{"formula": "Ba2CaMgCd2P2As2", "sg": "Cm", "xc": "PBEsol", "effective mass of electrons [m0]": 0.33}